With r²SCAN+rVV10, we obtain for Cu single atom + V_S(top) in free-standing 1H-WS2 monolayer (where it lands from above, in a periodic sheet of 80 atoms) a HOMO energy relative to the vacuum level on the atom's side of -4.84 eV and an E_LUMO − E_vac (atom side) of -4.45 eV.
Calculations on single Al atom on freestanding 1H-WS2 monolayer with an S divacancy formed by removing the top and bottom S atoms of one column (where it lands, in a periodic sheet of 79 atoms) with r²SCAN+rVV10 yield a HOMO energy relative to the vacuum level on the atom's side of -5.39 eV and an E_LUMO − E_vac (atom side) of -4.63 eV.
Calculations on single Ta atom on freestanding 1H-WSe2 monolayer with an Se divacancy formed by removing the top and bottom Se atoms of one column (where it lands, in a periodic sheet of 79 atoms) with HSE06+rVV10 on r²SCAN+rVV10 geometries yield a HOMO energy relative to the vacuum level on the atom's side of -4.69 eV and an E_LUMO − E_vac (atom side) of -3.78 eV.
Calculations on individual Ru atom on a free-standing 1H-MoSe2 monolayer in which O occupies one Se site of the upper Se plane (where it lands from above, in a periodic sheet of 81 atoms) with r²SCAN+rVV10 yield a HOMO energy relative to the vacuum level on the atom's side of -4.86 eV and an E_LUMO − E_vac (atom side) of -4.07 eV.
With HSE06+rVV10 on r²SCAN+rVV10 geometries, we obtain for Mn single atom on divacancy-defective freestanding h-BN monolayer (where it lands, in a periodic sheet of 70 atoms) a HOMO energy relative to the vacuum level on the atom's side of -5.54 eV and an E_LUMO − E_vac (atom side) of -2.88 eV.